Calculated properties

HSE06 hybrid DFT run on TiZrPb₄O₁₂ (space group Cmmm) finished: calculated band gap Eg = 2.29 eV
r²SCAN+rVV10 run on Cs2As6Te (space group P-1) finished: net magnetic moment μ = 0.00 μB per atom
HSE06 hybrid DFT run on Cu₃Lu₃Sb₄ (space group I-43d) finished: calculated band gap Eg = 0.74 eV
HSE06 hybrid DFT run on ZrPtSn (space group F-43m) finished: calculated minimum direct energy gap = 2.16 eV, calculated energy gap including spin-orbit interaction = 1.18 eV
r2SCAN meta-GGA run on Y₄CaSb₄Te (space group P6₃mc) finished: net magnetic moment μ = 0.00 μB per atom
r2SCAN meta-GGA run on Ca5Re6O24 (space group C2) (remark: the magnetic order is undecided) finished: largest local moment = 0.32 μB, saturation magnetisation μ_0M_s = 0.10 T, absolute spin polarisation at the Fermi level = 100 %, energetic preference for ferromagnetism over the lowest-lying alternative ordering = 0.5 meV per magnetic atom
r²SCAN+rVV10 run on Zr3Sb4 (space group I-43d) finished: volume = 23.8 Å^3/atom
r²SCAN+U+rVV10 run on AlNi₂NaO₆ (space group C2/m) finished: ΔEf = -1.62 eV per atom
r2SCAN meta-GGA run on Sr2Dy2Cu4Mg2S9 (space group C2/m), (001) surface finished: work function Φ = 4.90 eV
r²SCAN+rVV10 run on Ta₂AlGd₂RbO₁₀ (space group C2/c) finished: volume = 13.1 Å^3/atom
r2SCAN meta-GGA run on Pt₂FeW (space group Pmmn) finished: largest local moment = 2.73 μB, saturation magnetisation μ_0M_s = 0.42 T, absolute spin polarisation at the Fermi level = 1 %, energetic preference for ferromagnetism over the lowest-lying alternative ordering = 29 meV per magnetic atom
HSE06 hybrid DFT run on cadmium pyrovanadate (space group C2/m) finished: calculated minimum direct energy gap = 4.20 eV
r²SCAN+rVV10 run on gadolinium oxytelluride (space group I4/mmm) finished: net magnetic moment μ = 0.00 μB per atom
r²SCAN+rVV10 run on Al₅AsP₄ (space group Cmc2₁) finished: ρ_calc = 2.65 g/cm3, formation energy with respect to competing phases = 7 meV per atom, E_coh = 4.29 eV per atom
r2SCAN meta-GGA run on In₁₇Li₃N₁₈ (001) (space group Cm) finished: surface energy σ = 0.78 J/m^2
r2SCAN meta-GGA run on fcc iridium finished: modulus of rigidity (G) = 240 GPa, E = 594 GPa [experiment: shear modulus 208 GPa (293 K), Young's modulus 528 GPa (fcc)]
r2SCAN meta-GGA run on double perovskite Sr2AlTaO6 (space group Fm-3m) finished: high-frequency dielectric constant ε∞ (r2SCAN) = 4.02
r2SCAN meta-GGA run on Pd₂Ni₃Fe (space group C2/m) finished: volume = 12.5 Å^3/atom
r2SCAN meta-GGA run on Cu₄PtPd₂ (space group P-1) finished: modulus of rigidity (G) = 52 GPa, E = 142 GPa
r2SCAN meta-GGA run on Sc3Hg2N2 (space group R-3m) finished: net magnetic moment μ = 0.00 μB per atom
r²SCAN+rVV10 run on germanium(IV) selenide (011) (space group I2₁2₁2₁) (remark: may be polar) finished: surface energy σ = 0.35 J/m^2
r2SCAN meta-GGA run on quaternary Heusler AlCoFeTi (210), no spin finished: surface energy σ = 3.27 J/m^2
r2SCAN meta-GGA run on SnRhLa (space group P-62m) finished: modulus of rigidity (G) = 33 GPa, E = 90 GPa
r2SCAN meta-GGA run on Ba₁₇HgSb₆B₆O₁₈ (10-10) (space group P31m) finished: ionization potential = 3.19 eV
r²SCAN+rVV10 run on MnAg₂Na₄Cl₈ (space group I4/mmm), neutral missing Ag atom finished: M_tot(with vacancy) − M_tot(pristine) = 0.04 μB
r2SCAN meta-GGA run on Ca7MnHf6N14 (space group R-3) finished: calculated band gap Eg = 0.79 eV
r²SCAN+rVV10 run on Al₂HgS₄ (space group I-42m) finished: bulk modulus B0 = 48 GPa
HSE06 hybrid DFT run on ZnLi₂Se₂ (space group P-4m2) finished: calculated band gap Eg = 2.99 eV
r2SCAN meta-GGA run on GaRh₂Mg (21-30) (space group P6₃/mmc) finished: surface energy σ = 1.50 J/m^2
r2SCAN meta-GGA run on ThTb₆Se₈ (space group C2/m) finished: ΔEf = -2.08 eV per atom
r2SCAN meta-GGA run on antiperovskite InLa₃O (space group Pm-3m) finished: bulk modulus B0 = 70 GPa
r2SCAN meta-GGA run on Ti₃Hf₃C₂N₃ (space group Cm) finished: ρ_calc = 9.47 g/cm3, formation energy with respect to competing phases = 39 meV per atom, E_coh = 7.20 eV per atom, Fermi-level density of states = 0.30 per eV per atom